Compound; Symmetry; Case; Functional; Result
MoSe3; No. 74; -; LDA; density of states within about 0.2 eV of the Fermi level 0.632 states/eV per atom
Sc2ZnSnO6; R3; -2% uniaxial strain along [0001]; r2SCAN; "lattice constant a 5.331 Å; lattice constant c 13.98 Å; density 5.356 g/cm³; mean distance to the nearest neighbour 2.034 Å; shortest distance from Sn to its first shell of neighbours 2.026 Å; longest distance from Sn to its first shell of neighbours 2.129 Å"